Computed values

- SnZnSe2 [I-42d]: GGA-PBEsol formation energy -0.4 eV atom⁻¹
- Ga6In2N [#225]: TM formation energy 0.2 eV atom⁻¹
- LaNd2SnO [P4/mmm], +2% biaxial strain in the (001) plane, other dimensions held: HSE (remark: doubtful: the run may have ended in a false, metastable or unconverged electronic or spin state) total magnetic moment per atom 1.6 μ_B/atom
- MnNa3O6V2 [#2]: r²SCAN total magnetic moment per atom 0.0 μ_B/atom
- Ag4O4STe [#198], under 20 GPa pressure: PET-OMat-S (machine-learned potential) volume per atom 14 Å³ per atom
- BrCsI2Sn [#47], Pmmm initial structure: GGA-PBEsol volume per atom 42 Å³ per atom
- C4Hf2ScTa [#10]: AM05 density of states N(E) averaged over approximately EF ± 0.2 eV 0.158 states/eV per atom
- Po3TeY4 [#221]: HISS calculated band gap 0.0 eV
- Bi2Cd4O [#139], same cell size and shape as Ca4Bi2O: r²SCAN nearest-neighbor distance averaged over all atoms 2.689 Å, mean radius of the first coordination shell around the cadmium site 2.443 Å
- Ca3O9PbSn2 [#164]: r²SCAN average electron effective mass 0.19 m_0
- beta-tin elemental silicon [#141]: RPA@r2SCAN ΔE relative to P6/mmm -26.47 meV/atom
- Au5Cu5Sn2 [#3], under 5 GPa pressure: HSE density of states N(E) averaged over approximately EF ± 0.4 eV 0.227 states/eV per atom
- RuNi3Cu4 [Cmm2]: HSE density of states N(E) averaged over approximately EF ± 0.2 eV 0.259 states/eV per atom, DOS spin polarization near EF -12.98 %, highest spin moment of any atom 1.639 μ_B
- O6RhRuSr2 [#148]: mBEEF total magnetic moment per atom 0.3 μ_B/atom
- SrCaSiO4 [Cmcm]: GGA-PBEsol incompressibility 150 GPa
- rutile-type nickel difluoride: r²SCAN (remark: not the ground state) average electron effective mass 2.23 m_0
- NbTeSe [P-3m1]: r2SCAN+D3(BJ) density of states N(E) averaged over approximately EF ± 0.4 eV 0.573 states/eV per atom, Voigt–Reuss–Hill shear modulus 25.16 GPa, E_Hill 62.01 GPa, elastic tensor component C11 116.9 GPa, elastic tensor component C12 26.41 GPa, elastic tensor component C13 16.25 GPa
- Ni5Pd [#12], same cell size and shape as FeNi5: GGA-PBEsol total magnetic moment per atom 0.6 μ_B/atom
- CsGeBiBr6 [P312]: HSE volume per atom 43 Å³ per atom
- RuSb4 [#20]: SevenNet-l3i5 (machine-learned potential) lowest zone-center optical phonon frequency (negative if imaginary) 46.68 cm-1
- ordered Mg0.5Hg0.25Zn0.25S [#8]: GLLB-SC average electron effective mass 0.21 m_0
- delafossite CuInO2 [R-3m], -1.5% uniaxial strain along [1-100]: r²SCAN lowest zone-center optical phonon frequency (negative if imaginary) 122.2 cm-1
- LaPdSi2 [#63]: r²SCAN formation energy -0.9 eV atom⁻¹
- CuInMgNi [#216]: GGA-PBEsol (remark: without LO-TO splitting) highest Γ-point phonon frequency 270 cm-1